Calculated properties

Calculations on an ordered monolayer of the thiol C7H8S (R-SH → RS* + ½ H2, R = benzyl) on clean Ta(110) (coverage 3.72 molecules nm⁻², 2 per surface cell) with rev-vdW-DF2 (remark: not checked against measurements; a ring has leant over, and binds through its carbons) yield a per-molecule reaction energy ΔEr (from the uncoated surface and gaseous reactant, ΔEr < 0 favorable) of -3.51 eV and a monolayer formation energy per unit area from the uncoated surface and the gas (negative if favourable) of -13.1 eV/nm².